r²SCAN+SOC + Boltzmann transport with a constant mean free path predicts that B2 LuIr (space group No. 221) (relaxed using the r2SCAN functional) (remark: the same calculation in r2SCAN missed its lab check; the mean Hall coefficient's sign depends on the scattering that is assumed) has an ordinary weak-field Hall coefficient at 295 K (negative if electron-like) of 3.29 ×10⁻¹⁰ m³/C.
r²SCAN+rVV10 predicts that wurtzite AlN containing 8.33 at.% indium relative to total cations ((0001) growth plane, +1% biaxial strain, disorder represented by a single quasi-random Al44In4N48 supercell) (remark: this method missed its lab check) has an electromechanical coupling kt² of 8.2 %.
harmonic transition-state theory on RPBE//rev-vdW-DF2 gives the bond scission of adsorbed CH3C(O)CC(CH)O that gives CH2C(O)CC(CH)O* and H* on molybdenum (110) a log10 of the forward rate constant in s⁻¹ (200 °C) of 3.7, a log10 of the forward rate constant in s⁻¹ (300 °C) of 5.3, a log10 of the forward rate constant in s⁻¹ (400 °C) of 6.4 and a log10 of the backward rate constant in s⁻¹ (300 °C, per site at unit coverages) of 5.7.
optB88-vdW//rev-vdW-DF2 gives the reaction CH3NH* → CH3N* + H* on Si-terminated TaSi2(10-12) (remark: the same calculation in rev-vdW-DF2 missed its lab check) an activation barrier from the adsorbed reactant of 1.21 eV.